Compound  Symmetry  Case  Theory  N(E) within ~0.4 eV of E_F [states/eV per atom]
Ba4CaTa3O12  Im-3m, No. 229  -  r2SCAN  0.252
Ba2CuO3  Immm  Cl substituting for O (next to 1 Cu), 1 in 15  PBEsol  0.171
Sr5PtAg2  P-1, No. 2  substitutional palladium impurity at the platinum site, 1/4 substitution  HSE06  0.515
TiW2Al5  P4/mmm, No. 123  neutral aluminum antisite on the titanium site, 32-site supercell  r2SCAN  0.520
Hf2TaNb3C6  P-3m1  neutral Ta-on-Hf antisite, 36-atom cell  r2SCAN+SOC  0.304
Zr6MoAg  C2/m, No. 12  substitutional tungsten impurity at the molybdenum site, 1/4 substitution  HSE06  0.841
Y2PtSi3  P6/mmm, No. 191  substitutional titanium impurity at the yttrium site (next to 12 Si), 1/8 substitution  BEEF-vdW  0.365
Y7Co2Te2  Imm2, No. 44  substitutional sulfur impurity at the tellurium site (8-fold site), 1/6 substitution  LDA  0.925